Computed values

| crystal | symmetry | theory | remark | E_form [eV/atom] | expt. |
|---|---|---|---|---|---|
| α-PbF2 | Pnma | LDA | doubtful: it includes the strain energy of another functional's geometry | -2.48 | formation enthalpy = -679 kJ/mol, or -2.35 eV/atom (orthorhombic) |
| Ni₅Ti₃ | Im3̄m, No. 229 | SevenNet-l3i5 (machine-learned potential) | - | -0.35 | - |